Computed values

* GaInGeTe [Pmma]: r²SCAN+rVV10 shear modulus G 23 GPa, elastic modulus 59 GPa
* Sr3GeBr2 [Immm]: r²SCAN+rVV10 shear modulus G 17 GPa, elastic modulus 42 GPa
* brezinaite (Cr3S4): r2SCAN shear modulus G 43 GPa, elastic modulus 106 GPa
* indium hydroxide [R-3]: r²SCAN+rVV10 shear modulus G 44 GPa, elastic modulus 112 GPa
* IrCaO4 [P2/c]: r2SCAN shear modulus G 42 GPa, elastic modulus 112 GPa
* AuPd6Fe [Fm-3m]: r2SCAN shear modulus G 56 GPa, elastic modulus 153 GPa
* perovskite CrInO3: r2SCAN shear modulus G 99 GPa, elastic modulus 256 GPa
* TiCoB [Pnma]: r2SCAN shear modulus G 137 GPa, elastic modulus 346 GPa